DFT results

Crystal  Symmetry  System  Theory  Remark  Energy of substitution [eV]
Ti₄Mo₂Si₅  C2/c  Ga dopant on a Si site (next to 4 Mo, 2 Si and 4 Ti), 1 in every 20 substituted  r2SCAN  -  0.6
InGaAl₂P₄  I-42m  Zn dopant on an Al site, 1 in every 16 substituted  r2SCAN+D3(BJ)-ATM  -  1.7
chalcopyrite ZnGeAs2  I-42d  Ag substituting for Ge, 1 in 8  PBEsol  -  1.7
ScZr4N4  I4/m  C substituting for N, 1 in 16  SevenNet-l3i5 (machine-learned potential)  -  1.6
Cd₂MnSbO₆  C2/m  Hg dopant on a Cd site, 1 in every 8 substituted  HSE06  not the ground state  2.0
CsVN₂  Fd-3m  Zr dopant on a vanadium site, 1 in every 8 substituted  r2SCAN  -  0.6
B₄NP₂As  Cm  Si dopant on a B site (next to 3 As and 1 P), 1 in every 16 substituted  HSE06  doubtful: it includes the strain energy of another functional's geometry  3.3
V2Mo2Ge3Si5  Amm2  Ti substituting for V (next to 3 Ge and 7 Si), 1 in 6  rev-vdW-DF2  doubtful: it includes the strain energy of another functional's geometry  -0.2